ScSI [#59] by r2SCAN+rVV10 => EFG Vzz (Sc) 0.37 ×10²¹ V/m², (Vxx − Vyy)/Vzz at the Sc site 0.29, size of the Sc NMR quadrupolar coupling CQ 1.94 MHz, highest zero-field quadrupole resonance frequency of the Sc nuclei 0.413 MHz, EFG Vzz (S) 0.70 ×10²¹ V/m², (Vxx − Vyy)/Vzz at the S site 0.98
C11H9BrN4S [#7] by r2SCAN+rVV10 => EFG Vzz (S) -25.8 ×10²¹ V/m², (Vxx − Vyy)/Vzz at the S site 0.65, size of the S NMR quadrupolar coupling CQ 43.2 MHz, highest zero-field quadrupole resonance frequency of the S nuclei 23.1 MHz, EFG Vzz (Br) 72.5 ×10²¹ V/m², (Vxx − Vyy)/Vzz at the Br site 0.09
Au5Sn [#2] by r²SCAN => EFG Vzz (Sn) 3.41 ×10²¹ V/m², (Vxx − Vyy)/Vzz at the Sn site 0.91
MgVF5 [P21/c] by r2SCAN+U => EFG Vzz (Mg) 1.67 ×10²¹ V/m², (Vxx − Vyy)/Vzz at the Mg site 0.98, size of the Mg NMR quadrupolar coupling CQ 8.03 MHz, highest zero-field quadrupole resonance frequency of the Mg nuclei 2.13 MHz, EFG Vzz (V) -6.52 ×10²¹ V/m², (Vxx − Vyy)/Vzz at the V site 0.23
LaCu2GaP [I4mm] by r²SCAN => EFG Vzz (P) 3.52 ×10²¹ V/m², (Vxx − Vyy)/Vzz at the P site 0.00
SrAgCuSe2 [#12] by r²SCAN => EFG Vzz (Ag) 8.01 ×10²¹ V/m², (Vxx − Vyy)/Vzz at the Ag site 0.23, EFG Vzz (Sr) 3.58 ×10²¹ V/m², (Vxx − Vyy)/Vzz at the Sr site 0.25, size of the Sr NMR quadrupolar coupling CQ 26.4 MHz, highest zero-field quadrupole resonance frequency of the Sr nuclei 4.38 MHz
ScNi2P2 [#129] by r²SCAN => EFG Vzz (Sc) 0.52 ×10²¹ V/m², (Vxx − Vyy)/Vzz at the Sc site 0.00, size of the Sc NMR quadrupolar coupling CQ 2.74 MHz, highest zero-field quadrupole resonance frequency of the Sc nuclei 0.587 MHz
LiPbP [#166] by r2SCAN+rVV10 => EFG Vzz (P) -2.23 ×10²¹ V/m², (Vxx − Vyy)/Vzz at the P site 0.00